DFT-HSE06 predicts that interstitial Ag in BN in F-43m (remark: the guest may have taken a host atom's site) has a distance from the Ag atom to its nearest neighbour, N (charge +1) of 1.93 Å, a distance from the Ag atom to its nearest neighbour, N (charge -1) of 1.91 Å and a distance from the Ag atom to its nearest neighbour, N (charge -3) of 1.91 Å.